Compound  Symmetry  Case  Functional  Result
Zr6CrAs2  P-62m  at 5 GPa  PBEsol+DMFT  largest lasting moment of a d shell in the paramagnet 0.314 μB; largest instantaneous moment of a d shell 2.014 μB; mass enhancement of the quasiparticles 1.060
CoAgInSb  P2/m  -  PBEsol+DMFT  largest lasting moment of a d shell in the paramagnet 0.302 μB; largest instantaneous moment of a d shell 1.444 μB; mass enhancement of the quasiparticles 1.439
ordered MoBr₃.₅Cl₀.₅  Cm, #8  -  PBEsol+DMFT  largest lasting moment of a d shell in the paramagnet 0.788 μB; largest instantaneous moment of a d shell 1.871 μB; mass enhancement of the quasiparticles 1.624
Co  P4132  -  PBEsol+DMFT  largest lasting moment of a d shell in the paramagnet 0.805 μB; largest instantaneous moment of a d shell 1.631 μB; mass enhancement of the quasiparticles 2.158
Sr₂CoB₂O₆  C2/m, #12  -  PBEsol+DMFT  largest lasting moment of a d shell in the paramagnet 2.875 μB; largest instantaneous moment of a d shell 2.898 μB
Ir3RuO8  Immm  +3% uniaxial strain along [100]  PBEsol+DMFT  largest lasting moment of a d shell in the paramagnet 0.324 μB; largest instantaneous moment of a d shell 1.439 μB; mass enhancement of the quasiparticles 1.132
C₂CuN₂Se₂  C2/m, #12  -  PBEsol+DMFT  largest lasting moment of a d shell in the paramagnet 0.050 μB; largest instantaneous moment of a d shell 0.419 μB; mass enhancement of the quasiparticles 1.020
ScCo₂C  P6₂22, #180  -1.2% axial strain in the [1-100] direction  PBEsol+DMFT  largest lasting moment of a d shell in the paramagnet 0.205 μB; largest instantaneous moment of a d shell 1.424 μB; mass enhancement of the quasiparticles 1.406
Y₄CoCuS₂  Amm2, #38  (001) biaxial strain, ε = -3%  PBEsol+DMFT  largest lasting moment of a d shell in the paramagnet 0.319 μB; largest instantaneous moment of a d shell 1.455 μB; mass enhancement of the quasiparticles 1.178
RhNi₇  Fm-3m, #225  (001) biaxial strain, ε = -2.4%  PBEsol+DMFT  largest lasting moment of a d shell in the paramagnet 0.397 μB; largest instantaneous moment of a d shell 1.225 μB; mass enhancement of the quasiparticles 2.050
MgMnRu₄Ga₂  P4/mmm, #123  -  PBEsol+DMFT  largest lasting moment of a d shell in the paramagnet 2.778 μB; largest instantaneous moment of a d shell 3.117 μB
Fe₅Si  Cmmm, #65  -  PBEsol+DMFT  largest lasting moment of a d shell in the paramagnet 1.962 μB; largest instantaneous moment of a d shell 2.395 μB
ZrTa₂Fe₃  P4/mmm, #123  (001) biaxial strain, ε = +2.4%  PBEsol+DMFT  largest lasting moment of a d shell in the paramagnet 0.738 μB; largest instantaneous moment of a d shell 1.830 μB; mass enhancement of the quasiparticles 1.909
Ru₃Ga  Fm-3m, #225  same cell size and shape as Co₃Ga  PBEsol+DMFT  largest lasting moment of a d shell in the paramagnet 0.491 μB; largest instantaneous moment of a d shell 1.615 μB; mass enhancement of the quasiparticles 1.487
TaCoSi  F-43m, #216  -  PBEsol+DMFT  largest lasting moment of a d shell in the paramagnet 0.000 μB; largest instantaneous moment of a d shell 1.368 μB
Hf₂CrIr₂CuGa₂  P-4m2, #115  -  PBEsol+DMFT  largest lasting moment of a d shell in the paramagnet 1.900 μB; largest instantaneous moment of a d shell 2.603 μB; mass enhancement of the quasiparticles 2.950
MnNiCl6  P-31m  -  PBEsol+DMFT  largest lasting moment of a d shell in the paramagnet 3.164 μB; largest instantaneous moment of a d shell 3.358 μB
CuF₂  Pa-3, #205  -  PBEsol+DMFT  largest lasting moment of a d shell in the paramagnet 0.962 μB; largest instantaneous moment of a d shell 0.982 μB
Nb₂Si₂CGe₃  Cmm2, #35  same cell size and shape as Pb₂Si₂CGe₃  PBEsol+DMFT  largest lasting moment of a d shell in the paramagnet 0.443 μB; largest instantaneous moment of a d shell 1.843 μB; mass enhancement of the quasiparticles 1.248
CrRh₅  Cmmm, #65  -  PBEsol+DMFT  largest lasting moment of a d shell in the paramagnet 1.017 μB; largest instantaneous moment of a d shell 2.358 μB; mass enhancement of the quasiparticles 1.527
LaCoZn₃  Pm-3m, #221  under 15 GPa  PBEsol+DMFT  largest lasting moment of a d shell in the paramagnet 0.219 μB; largest instantaneous moment of a d shell 1.279 μB; mass enhancement of the quasiparticles 1.227
ScTi₂Cr₃  P4/mmm, #123  (001) biaxial strain, ε = +1.2%  PBEsol+DMFT  largest lasting moment of a d shell in the paramagnet 2.707 μB; largest instantaneous moment of a d shell 3.156 μB
Mn₃FePb₂F₁₂  C2, #5  -  PBEsol+DMFT  largest lasting moment of a d shell in the paramagnet 4.914 μB; largest instantaneous moment of a d shell 4.922 μB
CaCoFeGe₂  I-4m2, #119  same cell size and shape as CaIrFeGe₂  PBEsol+DMFT  largest lasting moment of a d shell in the paramagnet 0.596 μB; largest instantaneous moment of a d shell 1.856 μB; mass enhancement of the quasiparticles 1.566